1. In substituting for one Mo atom at a depth of 1.4 Å in Mo(100): rev-vdW-DF2 perpendicular height of indium measured from the outermost atoms of the clean surface -0.95 Å, shift of In from its lattice site 0.48 Å, closest indium–molybdenum contact distance 2.95 Å, Bader charge of the indium atom -0.13 e, Δr$_{max}$ (host atoms) 0.74 Å
2. In_W in WSi$_2$(112) (tetragonal, Si-terminated, site depth 5.1 Å): rev-vdW-DF2 perpendicular height of indium measured from the outermost atoms of the clean surface -5.00 Å, shift of In from its lattice site 0.12 Å, closest indium–silicon contact distance 2.73 Å, closest indium–tungsten contact distance 3.15 Å, Bader charge of the indium atom 0.40 e, Δr$_{max}$ (host atoms) 0.28 Å
3. In_Si in NbSi$_2$(10$\bar{1}$2) (Si-terminated, top-plane site): rev-vdW-DF2 perpendicular height of indium measured from the outermost atoms of the clean surface 0.59 Å, shift of In from its lattice site 0.61 Å, closest indium–silicon contact distance 2.89 Å, closest indium–niobium contact distance 2.93 Å, Bader charge of the indium atom 0.02 e, Δr$_{max}$ (host atoms) 0.08 Å
4. Ru/Si-terminated CsCl-type RuSi(110) with one Ru atom replaced by In at a depth of 4.2 Å: rev-vdW-DF2 perpendicular height of indium measured from the outermost atoms of the clean surface -4.16 Å, shift of In from its lattice site 0.08 Å, closest indium–silicon contact distance 2.67 Å, closest indium–ruthenium contact distance 2.83 Å, Bader charge of the indium atom 0.46 e, Δr$_{max}$ (host atoms) 0.25 Å